Computed values

Q: What does r2SCAN give for a (1 2 0) slab of tetragonal Co₄CaN₄ (space group I4/m, #87)?
A: The specific surface energy is 0.7 J/m2.

Task: estimate the r2SCAN result for orthorhombic GaFe (space group Pnma, #62).
Answer: bulk elastic modulus 123 GPa

Q: What does r2SCAN give for tetragonal Rh₃V₅ (space group P4̄m2, #115)?
A: The formation energy from the elements is -0.4 eV atom⁻¹.

Task: estimate the r2SCAN+U result for tetragonal Rh₂Mn₃Li₂O₁₀ (space group I4₁, #80).
Answer: volume 10 Å^3/atom

Task: estimate the r2SCAN result for trigonal AlFeLiH₆ (space group P312, #149).
Answer: computed band gap 2.0 eV

Q: What does r2SCAN+U give for monoclinic Ni₃GeO₅ (space group P2₁, #4)?
A: The formation energy from the elements is -1.3 eV atom⁻¹.

Task: estimate the r2SCAN result for triclinic RuSr₂IO₆ (space group P1̄, #2).
Answer: mass per unit volume 5.42 g/cm³, E_compound − E_competing phases 50 meV per atom, energy of cohesion 4.65 eV atom⁻¹ and density of states at the Fermi level 0.07 per eV per atom

Q: What does r2SCAN+U give for Rh2O3(II)-type diiron trioxide (space group Pbcn, #60)?
A: The formation energy from the elements is -1.6 eV atom⁻¹.
In the lab, Fe2O3 (hematite, R-3c) shows a formation enthalpy of -196.5 kcal/mol (298 K).

Q: What does r2SCAN give for tetragonal Sc₄Si (space group P4̄2₁c, #114)?
A: The mass per unit volume is 3.04 g/cm³, the E_compound − E_competing phases is 164 meV per atom, the energy of cohesion is 4.42 eV atom⁻¹ and the density of states at the Fermi level is 0.38 per eV per atom.

Q: What does r2SCAN give for Mn3Al2B (space group P4132)?
A: The volume is 12 Å^3/atom.

Q: What does r2SCAN+rVV10 give for FeIrGa (space group Pnma)?
A: The mass per unit volume is 13.05 g/cm³, the E_compound − E_competing phases is 72 meV per atom, the energy of cohesion is 5.47 eV atom⁻¹ and the density of states at the Fermi level is 0.40 per eV per atom.

Q: What does r2SCAN give for orthorhombic Al₂GaCuO₅ (space group Pmn2₁, #31)?
A: The volume is 10 Å^3/atom.

Q: What does PBEsol+DMFT at 600 K with a fixed double counting give for LiFe6P4 (space group P-6m2) (double counting: fixed, kelvin: 600)?
A: The magnetic-ion share of the DMFT DOS at the gap edge where that share is smaller (0 if gapless or if a wide band sets the gap) is 0.00 %.

Q: What does PBEsol give for hexagonal IrCr₈C₇ (space group P6̄m2, #187)?
A: The bulk elastic modulus is 362 GPa.

Q: What does r2SCAN give for orthorhombic Sc₂CaSrO₅ (space group Pmc2₁, #26) (no spin)?
A: The volume is 13 Å^3/atom.

Task: estimate the r2SCAN result for V6FeSn (space group Pm-3).
Answer: formation energy from the elements 0.0 eV atom⁻¹

Q: What does r2SCAN+U give for MnZr2O5 (space group Cmcm)?
A: The bulk elastic modulus is 159 GPa.

Q: What does r2SCAN+rVV10 give for PdGa2Se4 (space group C2/m)?
A: The mass per unit volume is 5.54 g/cm³ and the energy of cohesion is 3.64 eV atom⁻¹.

Q: What does r2SCAN give for trigonal AgPtC (space group P3m1, #156)?
A: The volume is 15 Å^3/atom.

Task: estimate the HSE06 result for orthorhombic AlCuSeS (space group Pna2₁, #33).
Answer: magnetic moment per atom 0.0 μ_B/atom

Task: estimate the r2SCAN+rVV10 result for triclinic KC₁₂PF₆ (space group P1̄, #2).
Answer: shear modulus 53 GPa and Young's modulus 128 GPa

Q: What does r2SCAN+U, with Eu³⁺ and U = 5 eV give for elpasolite EuNaCs₂F₆ (U: 5, valence: 3)?
A: The energy position of the topmost occupied 4f state from r²SCAN+U is -0.8 eV and the lowest empty 4f level in r2SCAN+U is 4.1 eV.

Q: What does r2SCAN give for cubic VCu₄Se₄ (space group P4̄3m, #215)?
A: The formation energy from the elements is -0.4 eV atom⁻¹.

Task: estimate the r2SCAN+U result for trigonal Ni₄BaO₈ (space group P3̄m1, #164).
Answer: magnetic moment per atom 0.0 μ_B/atom

Task: estimate the r2SCAN+U result for orthorhombic V₃AuO₆ (space group Pmn2₁, #31).
Answer: mass per unit volume 6.69 g/cm³, E_compound − E_competing phases 34 meV per atom and density of states at the Fermi level 0.13 per eV per atom

Task: estimate the r2SCAN+U+rVV10 result for tetragonal TiPb₂O₆ (space group P4₂/mnm, #136).
Answer: bulk elastic modulus 178 GPa

Q: What does r2SCAN give for tetragonal MnCr₃V₁₂Ta₄B₁₆ (space group I4/m, #87) (remark: the magnetic order is undecided)?
A: The maximum magnetic moment on an individual atom is 1.18 μB, the spontaneous magnetization is 0.02 T, the Fermi-level spin polarization magnitude is 12 % and the E(lowest non-FM order) − E(FM) is -3 meV per magnetic atom.

Q: What does r2SCAN give for TiGe (space group Cmcm) (no spin)?
A: The formation energy from the elements is -0.6 eV atom⁻¹.

Q: What does r2SCAN give for triclinic Sn₂LiK₄N₃ (space group P1, #1)?
A: The volume is 29 Å^3/atom.

Q: What does r2SCAN give for βII-trilithium vanadate?
A: The formation energy from the elements is -2.5 eV atom⁻¹.

Q: What does r2SCAN+rVV10 give for rhombohedral Pb₂AsI (space group R3̄m, #166)?
A: The bulk elastic modulus is 41 GPa.

Task: estimate the r2SCAN result for hexagonal caesium magnesium chloride.
Answer: shear modulus 8 GPa and Young's modulus 21 GPa